## ZnRu2Zr (P4/mmm)
DFT-r2SCAN results
intensity reflection coefficient at 450 nm: 48 %
intensity reflection coefficient at 550 nm: 39 %
intensity reflection coefficient at 633 nm: 38 %
intensity reflection coefficient at 650 nm: 40 %

## GaMnNi2 (I4/mmm)
DFT-r2SCAN results
intensity reflection coefficient at 450 nm: 44 %
intensity reflection coefficient at 550 nm: 49 %
intensity reflection coefficient at 633 nm: 46 %
intensity reflection coefficient at 650 nm: 47 %

## ZnPd2Ba2 (C2/c)
DFT-r2SCAN results
intensity reflection coefficient at 450 nm: 43 %
intensity reflection coefficient at 550 nm: 45 %
intensity reflection coefficient at 633 nm: 52 %
intensity reflection coefficient at 650 nm: 53 %

## YPtSi3 (I4mm)
DFT-r2SCAN results
intensity reflection coefficient at 450 nm: 57 %
intensity reflection coefficient at 550 nm: 53 %
intensity reflection coefficient at 633 nm: 56 %
intensity reflection coefficient at 650 nm: 56 %

## Hg7Rb2 (P-3m1)
DFT-r2SCAN results
intensity reflection coefficient at 450 nm: 46 %
intensity reflection coefficient at 550 nm: 36 %
intensity reflection coefficient at 633 nm: 27 %
intensity reflection coefficient at 650 nm: 26 %

## Sc2Si (P4/nmm)
DFT-r2SCAN results
intensity reflection coefficient at 450 nm: 51 %
intensity reflection coefficient at 550 nm: 53 %
intensity reflection coefficient at 633 nm: 53 %
intensity reflection coefficient at 650 nm: 51 %

## Ag6Pd2Mg (C2/m)
DFT-r2SCAN results
intensity reflection coefficient at 450 nm: 53 %
intensity reflection coefficient at 550 nm: 60 %
intensity reflection coefficient at 633 nm: 73 %
intensity reflection coefficient at 650 nm: 76 %

## Ni9BaAs5 (P63/mmc)
DFT-r2SCAN results
intensity reflection coefficient at 450 nm: 43 %
intensity reflection coefficient at 550 nm: 50 %
intensity reflection coefficient at 633 nm: 55 %
intensity reflection coefficient at 650 nm: 56 %

## IrRuSrB2 (I-4m2)
DFT-r2SCAN results
intensity reflection coefficient at 450 nm: 30 %
intensity reflection coefficient at 550 nm: 35 %
intensity reflection coefficient at 633 nm: 33 %
intensity reflection coefficient at 650 nm: 33 %

## HfRu2Si (P4/mmm)
DFT-r2SCAN results
intensity reflection coefficient at 450 nm: 45 %
intensity reflection coefficient at 550 nm: 45 %
intensity reflection coefficient at 633 nm: 45 %
intensity reflection coefficient at 650 nm: 46 %

## RhMgCa (Pnma)
DFT-r2SCAN results
intensity reflection coefficient at 450 nm: 56 %
intensity reflection coefficient at 550 nm: 58 %
intensity reflection coefficient at 633 nm: 60 %
intensity reflection coefficient at 650 nm: 60 %

## Cu4AuZn3 (Pmma)
DFT-r2SCAN results
intensity reflection coefficient at 450 nm: 51 %
intensity reflection coefficient at 550 nm: 80 %
intensity reflection coefficient at 633 nm: 87 %
intensity reflection coefficient at 650 nm: 87 %

## Zr2Ni2Si (C2/c)
DFT-r2SCAN results
intensity reflection coefficient at 450 nm: 47 %
intensity reflection coefficient at 550 nm: 49 %
intensity reflection coefficient at 633 nm: 56 %
intensity reflection coefficient at 650 nm: 57 %

## Rh2CoTe6 (C2/m)
r²SCAN+rVV10 results
intensity reflection coefficient at 450 nm: 54 %
intensity reflection coefficient at 550 nm: 55 %
intensity reflection coefficient at 633 nm: 53 %
intensity reflection coefficient at 650 nm: 52 %

## LaRh2As (Cmcm)
DFT-r2SCAN results
intensity reflection coefficient at 450 nm: 49 %
intensity reflection coefficient at 550 nm: 51 %
intensity reflection coefficient at 633 nm: 49 %
intensity reflection coefficient at 650 nm: 50 %

## NbWNi6 (Pmm2)
DFT-r2SCAN results
intensity reflection coefficient at 450 nm: 62 %
intensity reflection coefficient at 550 nm: 60 %
intensity reflection coefficient at 633 nm: 60 %
intensity reflection coefficient at 650 nm: 60 %

## Co2YSiB (I4mm)
DFT-r2SCAN results
intensity reflection coefficient at 450 nm: 42 %
intensity reflection coefficient at 550 nm: 43 %
intensity reflection coefficient at 633 nm: 52 %
intensity reflection coefficient at 650 nm: 52 %

## Sn3Rh4As (Pm)
DFT-r2SCAN results
intensity reflection coefficient at 450 nm: 46 %
intensity reflection coefficient at 550 nm: 52 %
intensity reflection coefficient at 633 nm: 53 %
intensity reflection coefficient at 650 nm: 52 %

## InZnAg (P4/nmm)
DFT-r2SCAN results
intensity reflection coefficient at 450 nm: 81 %
intensity reflection coefficient at 550 nm: 83 %
intensity reflection coefficient at 633 nm: 81 %
intensity reflection coefficient at 650 nm: 80 %

## La2ScPt4Ga3 (P-4m2)
DFT-r2SCAN results
intensity reflection coefficient at 450 nm: 44 %
intensity reflection coefficient at 550 nm: 47 %
intensity reflection coefficient at 633 nm: 49 %
intensity reflection coefficient at 650 nm: 50 %

## GaIr2Sr2 (C2/c)
DFT-r2SCAN results
intensity reflection coefficient at 450 nm: 43 %
intensity reflection coefficient at 550 nm: 46 %
intensity reflection coefficient at 633 nm: 44 %
intensity reflection coefficient at 650 nm: 44 %

## Au4LaGe (Cmcm)
DFT-r2SCAN results
intensity reflection coefficient at 450 nm: 49 %
intensity reflection coefficient at 550 nm: 57 %
intensity reflection coefficient at 633 nm: 58 %
intensity reflection coefficient at 650 nm: 58 %

## Yb4As2O (I4/mmm)
DFT-r2SCAN results
intensity reflection coefficient at 450 nm: 27 %
intensity reflection coefficient at 550 nm: 22 %
intensity reflection coefficient at 633 nm: 25 %
intensity reflection coefficient at 650 nm: 26 %

## ZnAuLaGe2 (I-4m2)
DFT-r2SCAN results
intensity reflection coefficient at 450 nm: 54 %
intensity reflection coefficient at 550 nm: 52 %
intensity reflection coefficient at 633 nm: 53 %
intensity reflection coefficient at 650 nm: 53 %